Computed values

Compound & System & Method & Remark & Result \\
\hline
HCl-modified Ge(100) (0.8 HCl nm⁻² added to the bare p(2×2) buckled-dimer surface) & recoil ejection of Cl from the surface, single recoil event of 4.011 eV, outermost Cl knocked outward at 0° to the surface normal, 1 Cl-Ge bond to the substrate, 1.28 nm² supercell at 0 K & r2SCAN molecular dynamics & - & local magnetic moment in the atomic spheres of the Cl at 13.13 fs 0.00 Bohr magnetons; local magnetic moment in the atomic spheres of the Cl at 24.12 fs 0.00 Bohr magnetons; local magnetic moment in the atomic spheres of the Cl at 41.72 fs 0.00 Bohr magnetons; local magnetic moment in the atomic spheres of the Cl at 61.52 fs 0.35 Bohr magnetons; local magnetic moment in the atomic spheres of the Cl at 83.52 fs 0.40 Bohr magnetons \\
homogeneous gas reaction in which PtF$_{6}$ and SiH$_{2}$I$_{2}$ swap ligands to yield PtF$_{5}$I and SiH$_{2}$FI & - & ωB97X-D3(BJ) & - & reacting Pt-F bond length in reactant 1 1.82 Å; Mayer's bond order for the reacting platinum-fluorine bond in the first-listed reactant 0.93; q$_{Hirshfeld}$(Pt) in the first reactant 1.05 e; Si–I interatomic distance for the bond undergoing reaction in the second reactant 2.41 Å; Mayer bond index for the Si-I bond that reacts in the second reactant 1.18; Hirshfeld charge on Si in the second reactant 0.24 e \\
the product complex of the gas-phase abstraction CrO2Cl2 + SiH3 → CrO2Cl + SiH3Cl & doublet & ωB97X-D3(BJ) & - & d(Cr–Cl) for the bond broken by the reaction 2.36 Å; Mayer bond order of the reaction's scissile Cr–Cl bond 0.48; separation of the silicon and chlorine atoms between which the reaction forms a bond 2.13 Å; Mayer bond order of the Si–Cl bond formed in the reaction 0.85 \\
wurtzite GaN & B$_{Ga}$-P$_{N}$ pair, charge +1, spin 1/2, about Cs symmetry, nucleus: N with 1 B at 1.58 Å and 3 Ga at 2.00 to 2.09 Å, 2.87 Å from the atom with the most spin & HSE06 & this charge is never the stable one & ¹⁴N Fermi contact hyperfine constant 9.80 MHz; dipolar hyperfine coupling T of ¹⁴N (A∥ = A$_{iso}$ + 2T) 5.18 MHz; C$_{Q}$(¹⁴N) -1.07 MHz; electric field gradient asymmetry parameter 0.49; ∫(ρ↑ − ρ↓) dV over the atom's Voronoi cell 0.098 electrons; N$_{s}$↑ − N$_{s}$↓ in the atom's PAW sphere 0.005 electrons \\